DFT results

rVV10 gives a 2D form of Mo2S3Te (#12) (thickness of 2 layers) an electron affinity of 4.97 eV.
LDA gives the (010) facet of ZnCaAs (#12) (10.5 Å thick) an electron affinity of 3.32 eV.
r2SCAN gives the (11-20) facet of HfSrP2 (#160) (7.6 Å thick) an electron affinity of 3.04 eV.
PBEsol gives the (100) surface of NaCd2InS4 (I-42m) (9.0 Å film) an electron affinity of 4.31 eV.
r2SCAN predicts that the (100) facet of ZnCdO2 (#33) (11.8 Å thick) has an electron affinity of 4.92 eV.
PBEsol predicts that the (100) facet of sodium peroxide (#71) (12.5 Å thick) has an electron affinity of 1.54 eV.
HISS gives a sheet of GaAl2Te3 (C2/m) (2 layers) an electron affinity of 3.15 eV.
WC gives the (010) facet of HgAg2GeS3Te (#8) (8.0 Å thick) an electron affinity of 4.38 eV.
LDA gives the (001) facet of potassium hexafluoroarsenate (#12) (4.2 Å thick) an electron affinity of 3.72 eV.
SCAN+rVV10 gives the (100) facet of BiCa2F (#129) (11.6 Å thick) an electron affinity of 2.35 eV.
HSE06 predicts that a (001)-oriented film of MgCaF4 (thickness: approx. 8 Å, indexing: ordered cell) has an electron affinity of 1.03 eV.
WC gives the (010) facet of aluminum niobate (#15) (10.1 Å thick) an electron affinity of 4.28 eV.
optB86b-vdW gives a 2D form of P2WO8 (#164) (1-layer) an electron affinity of 8.08 eV.
r2SCAN+D3(BJ) gives a 2D form of InSbSe3 (#36) (thickness of 2 layers) an electron affinity of 4.78 eV.
r2SCAN predicts that the (110) facet of gadolinium pyrogermanate (#12) (11.1 Å thick) has an electron affinity of 2.50 eV.
HSE06 predicts that the (100) facet of HgCdSSe (#31) (8.5 Å thick) has an electron affinity of 4.27 eV.
LDA predicts that the (110) facet of CdMgSSe (#31) (10.8 Å thick) has an electron affinity of 4.37 eV.
r2SCAN predicts that the (010) facet of CdSr2TeO6 (#12) (11.5 Å thick) has an electron affinity of 4.40 eV.
r2SCAN+rVV10 gives the (100) facet of NiCs2Br5 (#107) (18.8 Å thick) an electron affinity of 5.76 eV.
HSE06 predicts that the (010) facet of TbSeO3Cl (#62) (3.5 Å thick) has an electron affinity of 1.96 eV.
r2SCAN predicts that the (110) facet of TlKCl2 (#225) (8.0 Å thick) has an electron affinity of 2.07 eV.
PBEsol predicts that a (10-10)-oriented film of CdCaCs2I6 (≈7 Å thick, I → Cl substitution at the outermost I sites) has an electron affinity of 2.54 eV.
PBEsol predicts that the (001) surface of Ca2ZnO3 (Immm) (14.5 Å film) has an electron affinity of 1.45 eV.
MGGAC gives a (100)-oriented film of NiYb2BaO5 (slab thickness of about 7 Å) (remark: doubtful; 4f levels left out) an electron affinity of 1.56 eV.